When substitutional silicon on the indium site (Si(In)) (6-fold site) in Ni3AgIn2 [No. 187] (on 1 of 12 sublattice sites) is calculated with DFT-PBEsol, the substitution energy E_sub is -0.50 eV.
When substitutional copper on the gallium site (Cu(Ga)) in zinc-blende GaAs [No. 216] (on 1 of 16 sublattice sites) is calculated with r²SCAN+D3(BJ)-ATM (remark: doubtful: the moment doesn't fit the electron count, so bands are partly filled on this k-mesh), the net spin magnetic moment per cell is 0.889 μ_B and the largest local magnetic moment (spin contribution) is 0.166 μ_B.